* copper magnesium fluoride Cu2MgF8 (space group P21/c): DFT (r2SCAN) electron mass (at 26° from [101]) 1.0 m_e, electron mass (at 12° from [10−1]) 2.2 m_e, electron mass (along b) 34 m_e
* K2Mg3GeAs4 (space group C222): r²SCAN+rVV10 electron mass (along c) 0.30 m_e, electron mass (along a) 0.30 m_e, electron mass (along b) 1.2 m_e
* Mg2PaPuO8 (space group Cmmm): DFT (r2SCAN) electron mass (along c) 4.6 m_e, electron mass (along b) 30 m_e, electron mass (along a) 31 m_e
* potassium silver cobalt chloride KAgCoCl6 (space group C2): r²SCAN+U+rVV10 electron mass (along a) 10 m_e, electron mass (along b) 12 m_e
* C11H8IN3O2 (space group P-1): r²SCAN+rVV10 electron mass (at 29° from the normal to the bc plane) 4.4 m_e, electron mass (at 12° from c) 8.6 m_e, electron mass (at 14° from [1−10]) 11 m_e
* TlGeIO6 (space group P312): DFT (r2SCAN) electron mass (in the ab plane) 0.51 m_e, electron mass (along c) 0.42 m_e
* Cd4SiS6 (space group Cc): DFT (r2SCAN) electron mass (along b) 0.24 m_e, electron mass (across that direction) 0.23 m_e
* lithium bismuth ruthenium oxide LiBi2RuO6 (space group P21/c): DFT (r2SCAN) electron mass (at 10° from a) 2.5 m_e, electron mass (along b) 4.0 m_e, electron mass (at 10° from the normal to the ab plane) 6.0 m_e
* Bi10O24Se3 (space group C2): DFT (r2SCAN) electron mass (along b) 0.59 m_e, electron mass (at 28° from [101]) 0.72 m_e, electron mass (at 23° from [10−1]) 2.6 m_e
* C12H9F6N4P (space group P21): r²SCAN+rVV10 electron mass (along b) 2.9 m_e, electron mass (at 4° from c) 5.1 m_e, electron mass (at 4° from the normal to the bc plane) 10 m_e
* Tl3MoF7 (space group Cm): r²SCAN+U electron mass (along b) 0.62 m_e, electron mass (at 17° from a) 1.5 m_e, electron mass (at 17° from the normal to the ab plane) 3.0 m_e
* GeTe2O6 (space group C2/c): DFT (r2SCAN) electron mass (at 8° from c) 2.0 m_e, electron mass (along b) 2.6 m_e, electron mass (at 8° from the normal to the bc plane) 2.8 m_e
* InClF2 (space group P42/mnm): DFT (r2SCAN) electron mass (in the ab plane) 0.48 m_e, electron mass (along c) 0.41 m_e
* C17H8Br2O3 (space group C2/c): r²SCAN+rVV10 electron mass (at 8° from c) 4.5 m_e, electron mass (along b) 7.7 m_e, electron mass (at 8° from the normal to the bc plane) 11 m_e
* potassium magnesium rhodium chloride KMgRhCl6 (space group P312): r²SCAN+rVV10 electron mass (in the ab plane) 8.1 m_e, electron mass (along c) 4.9 m_e
* rubidium potassium sodium bromide RbKNa2Br4 (space group P2/m): r²SCAN+rVV10 electron mass (normal to the ab plane) 0.36 m_e, electron mass (along a) 0.36 m_e, electron mass (along b) 0.37 m_e
* Ba2PdCl6 (space group P21/c): r²SCAN+rVV10 electron mass (along c) 6.4 m_e, electron mass (along b) 12 m_e, electron mass (along a) 44 m_e
* Nb6Rb3SBr17 (space group C2/c): r²SCAN+rVV10 electron mass (along [10−1]) 0.85 m_e, electron mass (at 28° from the normal to the ab plane) 36 m_e
* RbAmCl6 (space group C2/m): r²SCAN+rVV10 electron mass (along a) 0.73 m_e, electron mass (normal to the ab plane) 36 m_e
* europium magnesium tungsten oxide Eu2MgWO6 (space group I4/m): DFT (r2SCAN) electron mass (in the ab plane) 2.5 m_e, electron mass (along c) 1.4 m_e
* C3H9BF3P (space group P21/m): r²SCAN+rVV10 electron mass (at 4° from c) 0.90 m_e, electron mass (along b) 1.8 m_e, electron mass (at 4° from the normal to the bc plane) 4.3 m_e
* cesium silver thorium sulfide Cs2Ag2ThS4 (space group C2/m): r²SCAN+rVV10 electron mass (at 11° from c) 0.56 m_e, electron mass (along b) 0.57 m_e, electron mass (at 11° from the normal to the bc plane) 2.2 m_e
* cesium strontium manganese bromide Cs3SrMn2Br9 (space group P-3m1): r²SCAN+U+rVV10 electron mass (in the ab plane) 0.45 m_e, electron mass (along c) 0.47 m_e
* CdLiBO3 (space group P-1): DFT (r2SCAN) electron mass (at 10° from [1−1−1]) 0.46 m_e, electron mass (at 3° from a) 0.48 m_e, electron mass (at 5° from [01−1]) 0.54 m_e